DFT results

monoclinic La₂NbO₁₂TlW₂ (space group C2/c) by r2SCAN => shear modulus 29 GPa, E-modulus 78 GPa
orthorhombic HfO₄Sn(010) (space group Pmmm) by r2SCAN (remark: may be polar) => surface energy σ 1.38 J/m²
chalcopyrite silver gallium telluride by r²SCAN+rVV10 => net magnetization 0.00 μ_B/atom
h-magnesium oxide (space group P6₃/mmc) by HSE06 => net magnetization 0.00 μ_B/atom
KSnS2 (space group P63/mmc) by r2SCAN => √⟨v_F²⟩ 3.37 10⁵ m/s, plasma frequency for light polarized along a 3.37 eV, plasma frequency along the b axis 3.37 eV, unscreened plasma frequency along c 1.20 eV
triclinic B₉Cu₄Se₉(111) (space group P-1) by r2SCAN => surface energy σ 0.06 J/m²
Cu2CdSiTe2Se2 (space group Fmm2), (001) surface by r²SCAN+rVV10 => surface energy σ 0.44 J/m²
hexagonal BBeZr (space group P6₃/mmc) by r2SCAN => shear modulus 158 GPa, E-modulus 365 GPa